Compound & Case & Functional & Remark & Passivation reaction energy (negative if exothermic) exchanging atoms with F2 molecules (Fermi level at mid-gap of amorphous In2O3) [eV] & Passivation reaction energy (negative if exothermic) from HF, releasing 1/2 H2 (Fermi level at mid-gap of amorphous In2O3) [eV] \\
\hline
In-site Sn with added F close to the a-HfO2/a-In2O3 interface & 6.6 Å into the a-In2O3 from interface 1 & HISS & one site in one model; the passivant doesn't stay bonded at the defect; includes a wider rearrangement of the stack; not checked against measurements & -2.79 & 0.25 \\